DFT results

Compound & Case & Method & Remark & Surface reaction energy ΔE, each adsorbate in its own cell [eV] \\
\hline
fragmentation of adsorbed CHOH into CH and OH adspecies on Si-terminated t-WSi₂(112) & - & rev-vdW-DF2 & not checked against measurements; the surface itself rearranges & -1.92 \\
reaction Mo(CH2CHCH2)Cp(CO)* → MoCp(CO)* + CH2CHCH2* on Mo(321) & - & RPBE//rev-vdW-DF2 & this method puts whole depositions too far uphill & -1.13 \\
reaction Al(acac)* → Al* + acac* on Al-terminated θ-CuAl2(001) precovered with 10.9 O per nm² & 1.46 nm² cell, acac: acetylacetonate & rev-vdW-DF2 & this method puts whole depositions too far uphill; the surface itself rearranges; the layer rearranges into a lower form than its reference; the layer has a lower arrangement that the search missed; may include a further rebuilding of the surface & -0.39 \\
dissociation of adsorbed H₂O into adsorbed OH and H on the Al/Ir-terminated IrAl(110) surface & - & r²SCAN+rVV10//rev-vdW-DF2 & not checked against measurements & -0.73 \\